Calculated properties

crystal & symmetry & system & method & remark & isotropic ²⁹Si hyperfine parameter A$_{iso}$ [MHz] & ²⁹Si anisotropic HFCC A$_{aniso}$ (A∥ = A$_{iso}$ + 2A_aniso) [MHz] \\
\hline
Si & - & Cu$_{\mathrm{Si}}$ defect, charge -2, spin 1/2, about Cs symmetry, nucleus: Si with 4 Si at 2.36 to 2.37 Å, 2.37 Å from the atom with the most spin, mean of 2 alike & HSE06 & the isotropic part lacks core polarization & -12.5 & -2.52 \\
quartz (SiO$_2$) & P3$_2$21 & As$_{\mathrm{Si}}$ defect, charge 0, spin 1/2, about C2 symmetry, nucleus: Si with 4 O at 1.61 to 1.62 Å, 3.09 Å from the atom with the most spin, mean of 2 alike & r2SCAN on HSE06 geometries & this charge is never the stable one; the isotropic part lacks core polarization & 4.95 & -1.49 \\